SCAN run on Ag1 Ca1 Cd1 Si2 (space group #119) (remark: doubtful: it includes the strain energy of another functional's geometry) finished: enthalpy of formation = -0.27 eV per atom
PBEsol run on Ba1 Mg1 Sr2 (space group #99), in the BaSr2Zn lattice finished: electronic density of states near the Fermi level (within about 0.2 eV) = 1.097 states/eV per atom, Fermi velocity averaged over the Fermi surface = 2.396 10⁵ m/s, direction-averaged Drude plasma frequency = 2.501 eV, free-carrier plasma energy in the ab plane = 2.660 eV, Drude plasma energy ħω_p along the c axis = 2.149 eV, orientation-averaged ρλ product = 26.05 10⁻¹⁶ Ω m²
PET-OMat-S (machine-learned potential) run on KNaLiSb (space group R3m) finished: bulk elastic modulus = 13 GPa
PBEsol run on Ga2 N5 Sc2 Y1 (space group #166) finished: enthalpy of formation = -1.22 eV per atom